formula & space group & system & theory & remark & result \\
\hline
V$_{2}$WFe(110) slab & Fm$\bar{3}$m & 8.3 Å thick layer & HSE12 & doubtful & DOS within ~0.2 eV of E$_{F}$ 0.413 states/eV per atom \\
HfZrCr$_{4}$ & F$\bar{4}$3m & vanadium dopant on a Cr site, substitution level 1/16 & DFT-HSE06 & - & substitutional energy -1.10 eV \\
ZrSnSSe3 & Pmn21 & sheet, 1 layer & HSE06+D3(BJ) & - & calculated minimum direct energy gap 1.257 eV \\
TiRuAgAl(100) slab & I$\bar{4}$m2 & 3.7 Å thick layer & DFT-r2SCAN & - & E$_{surf}$ 1.51 J/m^2 \\
Sr$_{2}$CaIn$_{2}$As$_{4}$ & C2/m & - & DFT-HSE06 & - & formation energy from the elements -0.94 eV atom⁻¹ \\
LiAg$_{3}$Ru$_{2}$O$_{6}$(010) slab & C2/m & 8.9 Å thick layer & DFT (LDA) & - & DOS within ~0.2 eV of E$_{F}$ 0.563 states/eV per atom; near-E$_{F}$ spin polarization -11.58 %; maximum spin magnetic moment on a single atom 0.964 Bohr magnetons \\
TaV2Si6 & C222 & (001) surface, 12.8 Å film & DFT-r2SCAN & - & WF 4.30 eV \\
AuTe2Cl & Cm & (010) surface, 6.0 Å film & vdW-DF2 & doubtful: it includes the strain energy of another functional's geometry & E$_{surf}$ 0.37 J/m^2 \\
copper chromium disulfide(11$\bar{2}$0) slab & R3m & 5.2 Å thick layer & DFT-PBEsol & - & maximum spin magnetic moment on a single atom 2.835 Bohr magnetons \\
PdAu$_{2}$Zn$_{6}$ & C2/m & - & optPBE-vdW & doubtful: it includes the strain energy of another functional's geometry & formation energy from the elements -0.22 eV atom⁻¹ \\
Ta$_{4}$Mo$_{5}$(110) slab & I4/mmm & 13.6 Å thick layer & DFT-r2SCAN & - & E$_{surf}$ 2.84 J/m^2 \\
Ti2Al3 & P4/m & Ge substituting for Al (next to 6 Al and 6 Ti), 1 in 24 & DFT-HSE06 & - & DOS within ~0.4 eV of E$_{F}$ 0.410 states/eV per atom \\